{"compound": "ZrFeCo4Al2", "space_group": "I41/amd", "system": "(102)-oriented surface", "method": "DFT (r2SCAN)", "work function [eV]": 4.31}
{"compound": "Co6RhPt", "space_group": "Fm-3m", "system": "(110)-oriented surface", "method": "DFT (r2SCAN)", "work function [eV]": 4.62}